DFT results

1. one Cl atom replacing one O atom in a-Ga₂O₃: r2SCAN (remark: a learned potential made the glass; not checked against measurements) site-to-site standard deviation of the +1/-1 thermodynamic transition level 0.20 eV
2. gas-phase reaction Sn(NMe2)4 + H2O → Sn(NMe2)3(OH) + HNMe2: ωB97M(2)//PBE0-D3(BJ) (remark: not checked against measurements; the reactants first form a complex; the barrier from the reactants' complex may be much higher) enthalpy of activation, ΔH‡, at T = 298 K for a single step, with separated reactants as the zero of enthalpy -2.0 kJ/mol
3. Pca21-phase ZrO₂ with aluminum on 6.25% of its cation sites, 1.56% of its O sites vacant to compensate and a further 3.12% vacant without compensation, 0 GPa, one Zr₃₀Al₂O₆₁ quasirandom supercell, lowest of the unconstrained ferroelectric switching paths found, 32 formula units: HSE06 on r2SCAN+rVV10 geometries (remark: not checked against measurements; the saddle is unconfirmed; a path that begins at a vacancy wasn't tried) ferroelectric switching barrier 92.9 meV per formula unit
4. InGaZnO₄ (amorphous, quench rate = 3 K/ps), O atom (neighbours Ga at 1.81 Å (which has 3 O), Zn at 1.96 Å (4 O), In at 2.20 Å (5 O); 1.99 Å from the defect) at an O vacancy (charge +1; the missing O was bonded to 3 Ga; nearest metals Ga at 1.8 Å, Ga at 2.0 Å, Ga at 2.4 Å, Ga at 2.8 Å and Zn at 3.4 Å): HSE06 on r2SCAN geometries (remark: not checked against measurements; a learned potential made the glass; this form is never the stable one in HSE06) ¹⁷O a_iso -28.4 MHz, smallest-magnitude ¹⁷O A-tensor principal component -12.9 MHz, intermediate-magnitude principal value of the ¹⁷O hyperfine tensor -13.6 MHz, principal ¹⁷O hyperfine coupling constant of largest magnitude -58.5 MHz
5. amorphous Al2O3 with 7.2 OH per nm², reaction O-H* + EtI → O-C2H5* + HI (EtI = iodoethane), 1.11 nm² cell, gas at 10 Pa: transition-state theory on rev-vdW-DF2//r2SCAN+rVV10 (remark: this method missed its lab check on sticking probabilities; one patch of a glass that a learned potential made; other bonds change too; the slab has a lower form) activation energy for reaction out of the adsorbed state from the Arrhenius equation at 250 °C 0.72 eV, log10[k(250 °C)/s⁻¹] for the adsorbed precursor state reacting 5.0, log10 of the reverse rate constant in s⁻¹ at 250 °C 12.1, log10 of the reaction probability at 250 °C -6.7
6. gas-phase ion-pair formation e⁻ + GeMe2(CF3) → GeMe(CF3)⁻ + CH3⁺ + e⁻: PBE0-D3(BJ)//ωB97X-D3(BJ) (remark: not checked against measurements) thermochemical reaction threshold ΔE(0 K) 10.69 eV
7. SiO₂ on (001)-oriented Si, Si atom (bonded to 1 F at 1.61 Å and 3 Si at 2.33 to 2.43 Å; bonded to the added F; 0.8 Å into the Si from the interface) at a Si dangling bond (backed by three Si) with added F (charge 0; at the interface) in a stack: r2SCAN ΔSCF on HSE06 geometries (remark: atoms' shifts narrowly missed their lab check; one small model of the interface; the frozen core made Si's shifts 12% too large in test molecules) Si 2p core-level shift relative to the mean binding energy inside defect-free Si 1.10 eV
8. amorphous In-Ga-Zn oxide (In:Ga:Zn = 1:3:6), Zn atom (neighbours O at 1.90, 1.93 and 2.08 Å; H at 1.68 Å; nearest metal Ga at 3.05 Å; 1.68 Å from the defect) at an O vacancy holding one H (charge -1; as H on metal; the missing O was bonded to 2 Ga and 2 Zn; nearest metals Ga at 1.3 Å, Zn at 1.8 Å, Zn at 2.0 Å, Zn at 3.1 Å and Ga at 3.6 Å): r2SCAN (remark: not checked against measurements; a learned potential made the glass; metals trap two of the electrons, and in HSE06 such forms are almost never as stable as charge +1; includes a lasting rearrangement of the glass; without the cell's charged background, about 0.2 eV higher per unit of positive charge; with the core hole its sign may differ) ΔEB(Zn 1s, initial state) with respect to the pristine-film Zn average 0.02 eV, Zn 1s binding energy shift in the initial-state approximation, relative to the same atom without the defect 0.34 eV
9. a Si vacancy with added 2 H near the interface of SiO2 on 4H-SiC(11-20), 2.3 Å into the 4H-SiC from interface 1: r2SCAN (remark: one site in one model; shallow levels aren't counted; a broken-symmetry spin state) q(EF = E_VBM), 4H-SiC 0.00 e, q(EF = EC), 4H-SiC -2 e
10. WCl₆ + BH₃ → WHCl₅ + BH₂Cl (gas-phase ligand exchange): ωB97X-D3(BJ) (ωB97X-V for some structures) S(TS) − ΣS(isolated starting reactants) at 298 K and 1 bar for step 1 of 2 on the singlet path -121.0 J/(mol K), ΔZPE‡ relative to separated reactants (singlet path, step 1 of 2) 10.3 kJ/mol
11. the gas-phase reaction InCl2(NHiPr) → InCl2 + NHiPr: PBE0-D3(BJ) initial-state In-N bond length for the ligand that is lost 2.005 Å, total Wiberg-Mayer bond order to the dissociating ligand 0.95, compliance-based force constant of the bond that breaks 252 N/m, q_Bader(leaving ligand) in the reactant -0.43 e, electronic dissociation energy with fragments kept at their geometries in the reactant 267 kJ/mol
12. amorphous In-Zn oxide (In:Zn = 1:5), O atom (bonded to 2 In and 2 Zn; 3.14 Å from the defect) at interstitial H (charge -1; as a hydroxyl; nearest metals Zn at 2.4 Å, Zn at 2.5 Å, In at 2.6 Å, Zn at 2.7 Å and In at 2.9 Å): r2SCAN (remark: such values missed their lab check; a learned potential made the glass; it may ionize in a larger cell; metals trap two of the electrons, and in HSE06 such forms are almost never as stable as charge +1) oxygen-17 quadrupolar coupling C_Q -2.35 MHz, asymmetry ηQ of the quadrupole coupling tensor 0.67
13. gas-phase dissociation Ta(SiMe3)Cl4 → Ta(SiMe3)Cl3 + Cl: B2GP-PLYP-D3(BJ)//ωB97X-D3(BJ) (remark: not checked against measurements) bond cleavage energy at 0 K 4.01 eV
14. clean NiAl(110) slab, surface Ni atom (bonded to 6 Al and 4 Ni, and to C of the adsorbate; 0.1 Å below the adsorbate-free surface's top heavy atom; one of 2 alike) beside reacted InMe3 (split into C2H6In (on Al and Ni) and CH3 (on Al and Ni)), areal coverage of 1.08 per square nanometer: RPBE ΔSCF on r2SCAN+rVV10 geometries (remark: its lab check passed, but had no case like this; other products may be lower) Ni 2p3/2 core-electron binding energy (CEBE) from EF on a scale anchored to one measured line 852.60 eV, XPS chemical shift of Ni 2p3/2 from the substrate component -0.27 eV
15. gaseous Si(CH3)(OCH3)2(CH2CH2CH3): ωB97X-D3(BJ) magnitude of the dipole moment 0.37 D
16. Co on W's site in free-standing monolayer 2H-WS2: dielectric-dependent range-separated hybrid r2SCAN (remark: such values missed their lab check) (+/0) defect level above the top of the valence band 0.70 eV, (+/0) defect level below the bottom of the conduction band 2.23 eV, absolute (+1/0) transition level (vacuum level = 0) -5.73 eV, (0/-) defect level above the top of the valence band 1.72 eV, (0/-) defect level below the bottom of the conduction band 1.21 eV, absolute (0/-1) transition level (vacuum level = 0) -4.71 eV
17. a-Ga-Zn-O (cation ratio Ga:Zn = 2:1), O atom (bonded to 2 Ga and 1 Zn at 1.82 to 1.96 Å), pristine structure from quench run 2: r2SCAN with semicore states (remark: such values missed their lab check; a learned potential made the glass) oxygen-17 quadrupolar coupling C_Q 5.13 MHz
18. fcc Cu(111)/MnP-type NiSi(010) interface, sequence from the lowest layer up, 16:3 near-coincidence of surface cells, strains within 2.4%, 9° rotation between one crystal's close-packed rows and the next's: PBEsol (remark: the same calculation in r2SCAN missed its lab check; an idealized interface) work of adhesion of NiSi on Cu 2.91 J m-2
19. aqueous Si-O scission with H₂SO₄ as the etching species (SiF₃-OSi(OH)₃ cluster for SiO₂), with 3 extra water molecules treated explicitly, 1 mol L⁻¹ preassembled etchant, via an associative pathway: ωB97M-V/C-PCM//B3LYP-D4 (remark: this method missed its lab check) relative Gibbs energy of the pre-reactive complex (25 °C, separated reactants as zero) 7.7 kJ/mol, ΔG(INT1, adduct) at 25 °C relative to separated reactants 22.1 kJ/mol, ΔG of TS2 vs. separated reactants (Si–O formation, 25 °C) 60.0 kJ/mol, relative Gibbs energy of the adduct INT2 (25 °C, separated reactants as zero) 41.8 kJ/mol, Gibbs free energy of the third intermediate (adduct) relative to the separated reactants at 25 °C 52.2 kJ/mol, TS4 Gibbs energy ΔG referenced to the separate reactants at 25 °C (Si–O bond rupture) 62.3 kJ/mol
20. O interstitial defect in amorphous In₂O₃, at a site where it rests at charge 0 as a peroxide ion, with O bonded to In at 2.17 Å, In at 2.46 Å, In at 2.46 Å, and O bonded to In at 2.12 Å, In at 2.22 Å, Fermi level at the conduction band minimum, against ½O2: HSE06 (remark: a learned potential made the glass; not checked against measurements, and a related check on crystals missed; a single hole may be bound too weakly; one site in one model; includes a lasting rearrangement of the glass) defect formation energy E^f[X^q] for q = -1 0.99 eV
21. tetragonal (P42/nmc) ZrO2 with La on 12.5% of the cation sites and compensating vacancies on 3.12% of the O sites, with the dopants filling adjacent cation planes in turn, normal to the polar phase's a axis, Zr₂₈La₄O₆₂ supercell, cell shape and volume relaxed to zero stress: PBEsol (remark: the same calculation in r2SCAN+rVV10 missed its lab check; a more distorted form of the stress-free polar phase is lower; the tetragonal cell is distorted, and is tetragonal only on average) energy difference from the polar Pca2_1 phase, E − E(Pca2_1) -47.2 meV per formula unit
22. gas-phase reaction Ti(NMe2)3(NEt2) → Ti(NHEt)(NMe2)3 + C2H4: ωB97M(2)//PBE0-D3(BJ) (remark: not checked against measurements) one-step enthalpic barrier at 298 K 267.6 kJ/mol
23. 4H-SiC (No. 186), defect pair of Al on the Si site and an O interstitial defect (Al_Si–Oᵢ), 4H polytype, charge 0, spin 1/2, on the quasi-cubic site of Si, about Cs symmetry, nucleus: Si with 1 O at 1.67 Å and 3 C at 1.83 to 1.85 Å, 2.63 Å from the atom with the most spin: HSE06 (remark: the isotropic part lacks core polarization) smallest-magnitude principal value of the ²⁹Si hyperfine tensor -42.3 MHz, intermediate-magnitude principal value of the ²⁹Si hyperfine tensor -42.5 MHz, ²⁹Si A-tensor eigenvalue of greatest magnitude -53.6 MHz
24. elementary step cyclo[CCHCHCHCHCH]* ⟶ cyclo[CCCHCHCHCH]* + H* on the Ru/Si-terminated (110) facet of RuSi in the CsCl structure: r2SCAN+rVV10//rev-vdW-DF2 (remark: not checked against measurements) reaction energy with each species adsorbed separately 0.63 eV